Q: What does BEEF-vdW give for WSi5C6 (Pmm2)?
A: The density of states within about 0.4 eV of the Fermi level is 0.204 states/eV per atom.

Q: What does HSE06 give for a neutral Cu vacancy (5-fold site) in Ca2Cu3ZnGe4 (P-4m2) (30-atom cell)?
A: The density of states within about 0.4 eV of the Fermi level is 0.285 states/eV per atom.

Task: estimate the HSE12s result for cubic Ti4Cu3O12 (Im-3).
Answer: density of states within about 0.4 eV of the Fermi level 0.278 states/eV per atom

Task: estimate the r2SCAN result for WMo14Al (P4/mmm).
Answer: density of states within about 0.4 eV of the Fermi level 0.543 states/eV per atom

Task: estimate the MS-B86bl result for rhombohedral Li2CaAg2As2 (R-3m).
Answer: density of states within about 0.4 eV of the Fermi level 0.105 states/eV per atom

Q: What does r2SCAN+rVV10 give for Ni2CuIn (I-4m2)?
A: The density of states within about 0.4 eV of the Fermi level is 0.721 states/eV per atom.

Q: What does r2SCAN give for neutral yttrium on the gallium site in trigonal Y3CuGa2Al3 (P31m) (27-atom supercell)?
A: The density of states within about 0.4 eV of the Fermi level is 0.448 states/eV per atom.

Task: estimate the BEEF-vdW result for substitutional germanium on the indium site (14-fold site) in tetragonal LaY2In3 (P4/mmm) (1 out of 12).
Answer: density of states within about 0.4 eV of the Fermi level 0.740 states/eV per atom

Task: estimate the HSE06 result for a neutral silver vacancy in rhombohedral AgCu2Al4 (R-3m) (28-atom supercell).
Answer: density of states within about 0.4 eV of the Fermi level 0.236 states/eV per atom

Task: estimate the OFR2 result for substitutional zinc on the silver site (site 6 of 8) in trigonal Ag8CuIn5 (P3m1) (doped with 12.5% zinc).
Answer: density of states within about 0.4 eV of the Fermi level 0.328 states/eV per atom

Q: What does r2SCAN give for a neutral palladium vacancy (4-fold site) in trigonal Pd6Ge2S (P31m) (27-atom supercell)?
A: The density of states within about 0.4 eV of the Fermi level is 0.391 states/eV per atom.

Q: What does optB86b-vdW give for trigonal BaMgIn2Ga2 (P-3m1)?
A: The density of states within about 0.4 eV of the Fermi level is 0.499 states/eV per atom.

Task: estimate the r2SCAN result for substitutional arsenic on the antimony site in hexagonal Y5Sb3 (P63/mcm) (1 out of 12).
Answer: density of states within about 0.4 eV of the Fermi level 0.713 states/eV per atom

Task: estimate the r2SCAN result for monoclinic GdCoC2 (Cc).
Answer: density of states within about 0.4 eV of the Fermi level 0.296 states/eV per atom, spin polarisation near the Fermi level 20.93 % and largest spin moment on one atom 7.017 μB

Q: What does OFR2 give for substitutional cadmium on the aluminum site in cubic CaMgAl4 (F-43m) (doped with 25% cadmium)?
A: The density of states within about 0.4 eV of the Fermi level is 0.506 states/eV per atom.

Task: estimate the r2SCAN result for a neutral platinum vacancy in rhombohedral Pt2Te3 (R-3c) (30-atom supercell).
Answer: density of states within about 0.4 eV of the Fermi level 0.451 states/eV per atom

Q: What does PBEsol give for a neutral Au interstitial in Ba2Au3Zn4Ge (P-4m2) (30-atom cell)?
A: The density of states within about 0.4 eV of the Fermi level is 0.430 states/eV per atom.

Q: What does r2SCAN give for substitutional sodium on the tantalum site (3-fold site) in hexagonal Ta3AlC2 (P63/mmc) (1 out of 24)?
A: The density of states within about 0.4 eV of the Fermi level is 0.229 states/eV per atom.

Task: estimate the r2SCAN+SOC result for monoclinic RhPtPd4 (C2/m).
Answer: density of states within about 0.4 eV of the Fermi level 1.674 states/eV per atom

Task: estimate the rev-vdW-DF2 result for monoclinic PdNb2Te6 (C2/m).
Answer: density of states within about 0.4 eV of the Fermi level 0.347 states/eV per atom

Task: estimate the BEEF-vdW result for a neutral Y-on-Zn antisite in Y8IrZn2 (P-1) (33-atom cell).
Answer: density of states within about 0.4 eV of the Fermi level 0.967 states/eV per atom

Task: estimate the r2SCAN result for a neutral native carbon interstitial in orthorhombic Nb4Cr4CN3 (Amm2) (24-atom supercell).
Answer: density of states within about 0.4 eV of the Fermi level 0.374 states/eV per atom

Task: estimate the r2SCAN result for MoAlO4 (Cmmm).
Answer: density of states within about 0.4 eV of the Fermi level 0.222 states/eV per atom

Q: What does r2SCAN give for substitutional silicon on the aluminum site (next to 4 N) in monoclinic Al5N4As (Cm) (1 out of 15)?
A: The density of states within about 0.4 eV of the Fermi level is 0.073 states/eV per atom.

Task: estimate the r2SCAN result for a neutral Cu vacancy in Nb3Cu (P4/nmm) (32-atom cell).
Answer: density of states within about 0.4 eV of the Fermi level 0.884 states/eV per atom

Q: What does rSCAN give for a neutral titanium vacancy in hexagonal Ti2AlO (P63/mmc) (32-atom supercell)?
A: The density of states within about 0.4 eV of the Fermi level is 0.576 states/eV per atom.

Q: What does rev-vdW-DF2 give for rhombohedral TiNb3C3 (R3m)?
A: The density of states within about 0.4 eV of the Fermi level is 0.482 states/eV per atom.

Task: estimate the r2SCAN+D3(BJ) result for orthorhombic Mg8Au3Sn2 (Cmmm).
Answer: density of states within about 0.4 eV of the Fermi level 0.285 states/eV per atom

Task: estimate the HSE03 result for Mg3Zn8Al (R3m).
Answer: density of states within about 0.4 eV of the Fermi level 0.278 states/eV per atom

Task: estimate the r2SCAN result for orthorhombic ordered TiAuAl0.25In0.75 (Imm2) (remark: doubtful: the average over energy may be far from the value at the Fermi level itself, and can even change the other way).
Answer: density of states within about 0.4 eV of the Fermi level 0.808 states/eV per atom

Task: estimate the r2SCAN result for a neutral Nb-on-Te antisite (site 1 of 2) in NbW3Se6Te2 (P3m1) (36-atom cell).
Answer: density of states within about 0.4 eV of the Fermi level 0.355 states/eV per atom

Task: estimate the AM05 result for substitutional tantalum on the zirconium site in trigonal Hf3Zr3VBi2 (P31m) (1 out of 9) (remark: doubtful: the cells may differ in a second way, such as a distortion that only some of them made, so their differences needn't come from the stated change).
Answer: density of states within about 0.4 eV of the Fermi level 0.809 states/eV per atom